Simulation summary

Q: What does HSE06 ΔSCF on r²SCAN geometries give for the Cl(C)-Ga(Si) associate in 4H-SiC (4H polytype, charge -2, on the C site with 4 Si at 1.88 to 1.90 Å and the Si site with 4 C at 1.88 to 1.89 Å, atom: Cl with 3 Si at 2.13 to 2.60 Å and 1 Ga at 2.30 Å, part of the defect) (remark: such values missed their lab check, which had only other elements)?
A: The Cl 2p BE shift referenced to the chlorine-on-carbon defect with charge +3 is -3.24 eV.